First-principles data

Compound & Case & Theory & Remark & Energy relative to the bulk rutile (P42/mnm) phase and free NH3 at 0 K [meV per cation] & Energy of the crystal that it was cut from relative to the bulk rutile (P42/mnm) phase [meV per cation] \\
\hline
unsupported (001) thin film of brookite-phase TiO2 with 6 cation layers & indexed on a 9.2 × 5.4 × 5.1 Å cell, with 2 NH3 taken up on each face per 50 Å² cell & r²SCAN on r²SCAN+rVV10 geometries & not checked against measurements; these methods wrongly put other TiO2 phases below rutile & 98.0 & -28.7 \\